Calculated properties

| Formula | System | Method | Remark | Result |
|---|---|---|---|---|
| free-standing (001) slab of monoclinic (P21/c) Hf0.5Zr0.5O2 with 6 cation layers | strained -1.5% along both in-plane axes, Hf and Zr on alternating atomic planes, nothing adsorbed | one-shot HSE06 on r2SCAN+rVV10 orbitals and geometries | not checked against measurements; the k-mesh can miss a band edge | E_vac − E_CBM(bulk) at the surface with the higher vacuum level 3.09 eV; χ (bulk CBM, lower-E_vac side) 2.97 eV |
| a free-standing (111) film of 5 cation layers cut from non-polar orthorhombic (Pbcn) ZrO2 | indexed on a 5.0 × 5.6 × 5.2 Å cell, with 4 H2O taken up on each face per 48 Å² cell | one-shot HSE06 on r2SCAN+rVV10 orbitals and geometries | not checked against measurements; the Pbcn crystal isn't quite a minimum; some molecules are loosely bound and turn easily; sensitive to the arrangement of H; the k-mesh can miss a band edge | mean electron affinity χ of the two faces, referenced to the bulk conduction band minimum 1.60 eV |